Simulation summary

amorphous InGaZnO4 (cooled at 270 K/ps), In atom (bonded to 6 O at 2.12 to 2.32 Å), defect-free, quenched sample 7 by LAK on r2SCAN geometries (remark: such values missed their lab check, which had only other elements; a learned potential made the glass) => quadrupole coupling C_Q of ¹¹⁵In 211 MHz